Computed values

SnPt$_5$P (001) [P4/mmm] (different surface termination) was studied in r²SCAN, where its surface energy equals 1.3 J m⁻².
Within r²SCAN, Cu3FeSe4 [P-43m] is found to have a density ρ of 5.53 g cm⁻³, a cohesive energy (E$_{coh}$) of 3.60 eV/atom and a DOS at E$_F$ of 0.38 per eV per atom.
Within VASP (PBEsol with hybrid band edges), CuBr:Li ([Li] = 10^15.1 cm⁻³, growth temperature 200 °C, anion share 1) (remark: a lower limit) is found to have a log₁₀ solid solubility (cm⁻³) of 21.50.
the BaHo₂NiO₅(111) surface [P4/mbm, tetragonal] (without spin polarization) was studied in r²SCAN (remark: may be polar), where its surface energy equals 1.6 J m⁻².
Sc$_2$CuKTe$_4$ [R3m] was studied in r²SCAN+rVV10, where its density ρ equals 5.05 g cm⁻³, its signed distance to the hull of all other phases (positive above) equals 14 meV per atom and its cohesive energy (E$_{coh}$) equals 4.13 eV/atom.
Within r²SCAN, against HSE06's band edges, a P atom occupying a S lattice site (PS) in Cu$_2$CaS$_2$ [P-3m1] is found to have an E$_C$ − E$_D$ of 2.42 eV, a dopant acceptor level above the valence band maximum of 0.19 eV and a deepest defect level measured from the nearest band edge of 0.19 eV.
Within PBEsol, NiSmGe [I4$_1$md] is found to have a formation energy per atom of -0.8 eV/atom.
Within r²SCAN, against HSE06's band edges, H at an interstitial site ($\mathrm{H_{i}}$) in IrNaSe$_2$ [R-3m] is found to have an E$_C$ − E$_D$ of 0.80 eV, an acceptor ionization energy ΔE$_A$ from the valence band edge of 0.95 eV and a deepest defect level measured from the nearest band edge of 0.80 eV.